4H-silicon carbide, Cl dopant on a C site (ClC), 4H phase, 1×10²⁰ cm⁻³ defects on C h sites, charge state -1, without free-carrier scattering, orientationally averaged by r²SCAN + T-matrix and Boltzmann transport (remark: this method missed its lab check on dopants that give free carriers; the defect's scattering is probably a little low) -> lattice contribution to the thermal conductivity at 200 K 399 W m-1 K-1, lattice contribution to the thermal conductivity at 400 K 150 W m-1 K-1, lattice contribution to the thermal conductivity at 600 K 98.7 W m-1 K-1